crystal	symmetry	case	functional	remark	result
silicon carbide	P3m1, #156	B(C) (site 5 of 5), 1 in 20	r2SCAN+D3(BJ)-ATM	doubtful: it includes the strain energy of another functional's geometry	substitution energy E_sub 2.38 eV
RbSc5Te4Se4	Cm, #8	-	SOGGA	-	mh* (harmonic average over directions) 0.258 m_0
CaRh2B2	Fddd, #70	(0 1 0) surface plane, 6.9 Å film	MACE-MPA-0 (machine-learned potential)	-	γ_surf 1.62 J m-2
Ti6CoS2	P31m	-	SOGGA	-	DOS within ~0.4 eV of EF 0.782 states/eV per atom
GaAl2P3	P3m1, #156	Ge(Ga) (site 2 of 2), 1 in 8	DD-r2SCANH	-	computed electronic gap between occupied and empty levels 0.000 eV
SrAu3Ag2	P6/mmm	Li substituting for Au, 1 in 18	BEEF-vdW	-	substitution energy E_sub -0.48 eV
Mg4CuGa	C2/c, #15	-	SevenNet-0 (machine-learned potential)	without LO-TO splitting	maximum zone-center phonon frequency (no LO-TO splitting) 237 cm-1
ScRh3B4	P63/m, #176	neutral V(Sc), 32-atom cell, from the pure elements	HSE06 hybrid DFT	doubtful: it includes the strain energy of another functional's geometry	E_f 5.05 eV